DFT results

Q: What does r²SCAN give for Fe₅Ni₄Si₁₈ (space group I4/mmm, #139)?
A: The ρ is 4.92 g/cm3, the energy relative to the most stable decomposition products is 48 meV atom⁻¹, the cohesive energy of the solid is 4.93 eV/atom and the N(EF) is 0.41 per eV per atom.

Q: What does r²SCAN give for Pb₄NiS₄ (space group P4̄3m, #215)?
A: The ρ is 7.59 g/cm3, the energy relative to the most stable decomposition products is 114 meV atom⁻¹ and the cohesive energy of the solid is 3.56 eV/atom.

Task: estimate the r²SCAN result for Li₂Cd (space group P6₂22, #180).
Answer: ρ 3.85 g/cm3, cohesive energy of the solid 1.59 eV/atom and N(EF) 0.327 per eV per atom

Task: estimate the r²SCAN result for SrHfS₂ (space group P6₃/mmc, #194).
Answer: ρ 6.48 g/cm3, energy relative to the most stable decomposition products 334 meV atom⁻¹, cohesive energy of the solid 5.26 eV/atom and N(EF) 0.38 per eV per atom

Q: What does r²SCAN give for lanthanum metaborate (space group P6₃, #173)?
A: The ρ is 4.90 g/cm3, the energy relative to the most stable decomposition products is 130 meV atom⁻¹ and the cohesive energy of the solid is 6.81 eV/atom.
As measured, LaB3O6 (C2/c) has a density of 4.2 g/cm³ (single crystal, X-ray density, X-ray diffraction).

Task: estimate the r²SCAN result for Ba₂PbGe₂ (space group P4/mbm, #127).
Answer: ρ 6.40 g/cm3, energy relative to the most stable decomposition products 87 meV atom⁻¹, cohesive energy of the solid 3.54 eV/atom and N(EF) 0.64 per eV per atom

Task: estimate the r²SCAN result for ZnGa₄S₇ (space group C2, #5).
Answer: ρ 3.70 g/cm3 and cohesive energy of the solid 3.65 eV/atom

Q: What does r²SCAN give for LiAg₂SbSeS₃ (space group P2₁/c, #14)?
A: The ρ is 4.41 g/cm3, the energy relative to the most stable decomposition products is 45 meV atom⁻¹ and the cohesive energy of the solid is 3.07 eV/atom.